crystal & system & method & remark & adatom binding energy E$_{b}$, free-atom reference (positive = bound) [eV] \\
\hline
a single Pd adatom on hydroxylated monoclinic HfO2(-111), with 2.3 terminal OH and 2.3 bridging OH per nm² & unreacted with the surface & r2SCAN+rVV10 & this method missed its lab check & 2.72 \\
individual Pd atom on the (0001) surface of Ti & unreacted adsorbed state & RPBE & the same calculation in r2SCAN+rVV10 missed its lab check; the slab's magnetism may be an artefact & 4.23 \\
individual tin atom adsorbed on TiN(111) with a full oxygen adlayer continuing the nitrogen sublattice & unreacted adsorbed state & RPBE & the same calculation in r2SCAN+rVV10 missed its lab check; an idealized termination & 2.36 \\
single iridium adatom on the clean (100) surface of silicon with a p(2×2) buckled-dimer reconstruction & surface reaction allowed & r2SCAN+rVV10 & this method missed its lab check; it reacts with the surface, and a lower structure may well be missing & 7.41 \\
single Ru adatom on α-cristobalite SiO2(101) with 2.4 OSiMe3 and 2.4 OH per nm² & unreacted adsorbed state & r2SCAN+rVV10 & this method missed its lab check; rests on an intact structure that is metastable against reacting with the surface & 0.92 \\
isolated Mn adatom on the clean (010) surface of NiSi (space group Pnma, shortest axis b) & surface reaction allowed & r2SCAN+rVV10 & this method missed its lab check; it reacts with the surface, and a lower structure may well be missing; the thin slab distorts; the surface is metastable, as it has a lower form & 3.93 \\
single Ta adatom on bare CoSi2(111), ending in a Si-Co-Si trilayer & unreacted adsorbed state & RPBE & the same calculation in r2SCAN+rVV10 missed its lab check & 7.51 \\